DFT results

DFT-PBEsol gives Ag incorporated on the Cu sublattice in hexagonal intermetallic La₅CuBi₃ (#193) (sublattice concentration 1/4) a density of states within about 0.4 eV of the Fermi level of 1.042 states/eV per atom.
DFT-r2SCAN predicts that Hf incorporated on the vanadium sublattice (site 1 of 4) in trigonal ordered Zr₀.₂₅Ti₀.₇₅V₂ (#156) (sublattice concentration 1/24) has a substitution energy of 0.79 eV.
DFT-r2SCAN predicts that the (010) surface of Ca2Zn3In (Cm) (9.1 Å film) has a mean distance to the nearest neighbour of 2.768 Å, a distance between the film's outermost nuclei of 7.225 Å and a shortest distance between two atoms of 2.534 Å.
optB88-vdW gives a neutral La interstitial in La8P3NTe4 (R-3m) (32-atom cell, from the pure elements) (remark: doubtful: it includes the strain energy of another functional's geometry) a defect formation energy of 3.32 eV.
PET-OMAD-S (machine-learned potential) predicts that the (100) facet of tetragonal intermetallic CaCu₂Al₂ (#129) (d_slab = 6.2 Å) has a surface energy of 1.12 J/m².
DFT-r2SCAN gives BaAgF6 (C2/m) a density of states within about 0.2 eV of the Fermi level of 0.386 states/eV per atom.
DFT-r2SCAN predicts that Mg2AgInS4 (Cm) has a shear modulus (Hill average) of 17.39 GPa, a Young's modulus (Hill average) of 47.28 GPa, a Poisson's ratio (Hill average) of 0.359, a longitudinal speed of sound in a polycrystal of 4.739 km/s, a transverse speed of sound in a polycrystal of 2.220 km/s and an elastic Debye temperature of 259.8 K.
mBEEF predicts that Ti substituting for Y (site 2 of 2) in YSi3 (I4/mmm) (12.5% Ti) has a density of states within about 0.4 eV of the Fermi level of 0.383 states/eV per atom.